Simulation summary

* bare (110) face of copper, (dimethylamino)trimethylsilane adsorbed, 1.08 nm² supercell: transition-state theory on r2SCAN+rVV10 E_a(molecular desorption, 250 °C) in the Arrhenius rate law 1.22 eV, log10(A_des / s⁻¹) for molecular desorption at 250 °C 18.1, 150 °C rate constant for desorption as the intact molecule, as log10(k/s⁻¹) 3.5, 250 °C rate constant for desorption as the intact molecule, as log10(k/s⁻¹) 6.3, 350 °C rate constant for desorption as the intact molecule, as log10(k/s⁻¹) 8.1, 450 °C rate constant for desorption as the intact molecule, as log10(k/s⁻¹) 9.5
* amorphous Al₂O₃ surface with an OH density of 7.2 nm⁻², (1,3-cyclohexadiene)(p-cymene)ruthenium adsorbed, 1.11 nm² supercell: transition-state theory on r2SCAN+rVV10 (remark: not checked against measurements; includes a surface proton's move; one patch of a glass that a learned potential made; the slab has a lower form) E_a(molecular desorption, 250 °C) in the Arrhenius rate law 1.16 eV, log10(A_des / s⁻¹) for molecular desorption at 250 °C 18.5, 150 °C rate constant for desorption as the intact molecule, as log10(k/s⁻¹) 4.6, 250 °C rate constant for desorption as the intact molecule, as log10(k/s⁻¹) 7.3, 350 °C rate constant for desorption as the intact molecule, as log10(k/s⁻¹) 9.1, 450 °C rate constant for desorption as the intact molecule, as log10(k/s⁻¹) 10.4
* amorphous HfO₂ surface with an OH density of 6.7 nm⁻², HfCl4 adsorbed on a full inhibitor layer of 3-hexyne (bound by hexyne + H* → C6H11*; 2.5 per nm²), less one molecule per cell,, 1.19 nm² supercell: transition-state theory on ωB97M-V//r2SCAN+rVV10 (remark: not checked against measurements; one patch of a glass that a learned potential made; with estimated vibrations) E_a(molecular desorption, 250 °C) in the Arrhenius rate law 2.09 eV, 150 °C rate constant for desorption as the intact molecule, as log10(k/s⁻¹) -7.2, 250 °C rate constant for desorption as the intact molecule, as log10(k/s⁻¹) -2.4, 350 °C rate constant for desorption as the intact molecule, as log10(k/s⁻¹) 0.8
* SiOCH, modeled as methylated amorphous SiO₂ with 2.8 Si-CH₃ and 1.4 OH per nm², trichloro(cyclopentadienyl)hafnium adsorbed, 1.45 nm² supercell: transition-state theory on r2SCAN+rVV10 (remark: not checked against measurements; one patch of a glass that a learned potential made; the slab may have a lower form) E_a(molecular desorption, 250 °C) in the Arrhenius rate law 0.68 eV, log10(A_des / s⁻¹) for molecular desorption at 250 °C 18.6, 150 °C rate constant for desorption as the intact molecule, as log10(k/s⁻¹) 10.5, 250 °C rate constant for desorption as the intact molecule, as log10(k/s⁻¹) 12.1